| crystal | symmetry | case | functional | shortest Br–Br distance [Å] |
|---|---|---|---|---|
| Zr2Mo2S7Br | Pm | dopants close together | PBE+D3(BJ) | 3.336 |
| Na4Li2MnBrCl7 | Pmm2 | close pair | PBE | 3.969 |